Calculated properties

crystal	case	theory	remark	E_B(F 1s) (adsorbate-free surface E_vac = 0, calibrated to one experimental line) [eV]
F-terminated m-HfO2(-111) (18.3 F nm⁻²)	F atom (bonded to C; F-C 1.35 Å) of intact adsorbed hexafluorobutadiene, at a coverage of 0.76/nm²	PBEsol ΔSCF on r²SCAN+rVV10 geometries	its lab check passed, but had no case like this; the surface is metastable, as it has a lower form	693.02